Simulation summary

HISS predicts that oxygen vacancy near the a-Al2O3/a-InGaZnO4 interface (0.4 Å from interface 2 in a-Al2O3, coordinated by 2 Al and 2 In) (remark: one site in one model; one charge is only metastable; includes a wider rearrangement of the stack; not converged with the cell's size; an unsure charge correction; a lower structure may be missing; the same calculation in HSE06 missed its lab check) has a (+2/+1) charge transition level above the a-InGaZnO4 VBM of 4.73 eV and a (+2/0) charge transition level above the a-InGaZnO4 VBM of 3.90 eV. transition-state theory on ωB97M-V predicts that the gas-phase reaction CoCp(CO)2 + NH3 → Co(NH2)(CO)2 + CpH (remark: not checked against measurements; the products need a change of spin; the barrier from the reactants' complex may be much higher) has a log10 of the pseudo-first-order rate coefficient (s⁻¹) at 200 °C under 100 Pa of the co-reactant of -18.9, a log10 of the pseudo-first-order rate coefficient (s⁻¹) at 300 °C under 100 Pa of the co-reactant of -15.2 and a log10 of the pseudo-first-order rate coefficient (s⁻¹) at 400 °C under 100 Pa of the co-reactant of -12.5. ωB97X-D3(BJ) gives the gas-phase oxidative addition Rh(hfac)(CO) + NH3 → RhH(hfac)(NH2)(CO) (hfac: hexafluoroacetylacetonate) a q(Rh) (Hirshfeld, product) of 0.44 e. optB88-vdW//rev-vdW-DF2 predicts that the reaction CH3NCH2* → CH3NCH* + H* on Ni-terminated δ-Ni2Si(100) (axes b < a < c) (remark: the same calculation in rev-vdW-DF2 missed its lab check) has a forward activation barrier from the adsorbed reactant of 0.52 eV and a transition-state energy relative to the gas-phase reactant of -1.00 eV.